orthorhombic SnGa4O7 (space group Pmn21)
functional: r2SCAN
shear modulus of elasticity: 26 GPa
Young modulus: 64 GPa

KSrBAs2O8 (space group Cc)
functional: r2SCAN, static, by perturbation theory
static SHG coefficient d for parallel polarizations in the optimal direction: 1.633 pm/V
zero-frequency second-order non-linear optical coefficient d of the powder: 1.03 pm/V

K2CuP (space group Cmcm)
functional: HSE06
ΔE_f: -0.40 eV/atom

rhombohedral YCrB2O6 (space group R-3)
functional: Boltzmann equation in r2SCAN
remark: without scattering by spins
κ_L anisotropy (max/min) at 300 K from the r²SCAN phonon BTE: 1.22
smallest eigenvalue of the κ_L tensor at 300 K (r2SCAN-BTE): 10.79 W m-1 K-1
r²SCAN-calculated mean κ_ph at 300 K: 12.36 W m-1 K-1